First-principles data

crystal; symmetry; system; functional; lowest optical-branch frequency at the BZ center (negative for an imaginary mode) [1/cm]
Mo3WTi2C6; P-3m1; -; PET-OMAD-S (machine-learned potential); 50.92
TiZrCN; No. 123; -; PET-OMAD-S (machine-learned potential); 240.5
CuGa2PS2; No. 119; -; DFT-PBEsol; 77.35
LiAg2TlSe2; No. 164; -; DFT-PBEsol; 25.05
ZrFeSi; P4/nmm; -; hybrid DFT (HSE06); 131.8
TiV2Cr; No. 225; -; hybrid DFT (HSE06); 151.3
TiNbPt10; No. 12; -; SevenNet-l3i5 (machine-learned potential); 52.19
Cs4RbKAs2; No. 189; -; PET-OMat-S (machine-learned potential); -29.74
TiAl5TaFe2; Cm; -; PET-OMat-S (machine-learned potential); 67.11
InGa4As3P2; No. 160; -; PET-OMat-S (machine-learned potential); 37.59
MgCd3SeTe3; No. 160; -; PET-OMAD-S (machine-learned potential); 24.08
InNbF5; No. 74; -; PET-MAD-S 1.6 (machine-learned potential); -38.17
GaP; No. 166; +4.5% shear deformation between [11-20] and [1-100]; DFT-PBEsol; 68.18
Sc5AsSe4; No. 71; -; MACE-MPA-0 (machine-learned potential); 53.26
Cs2CdTe2; Ibam; -; SevenNet-0+D3(BJ) (machine-learned potential); 34.80
NbMo; C2/m; -; hybrid DFT (HSE06); 186.4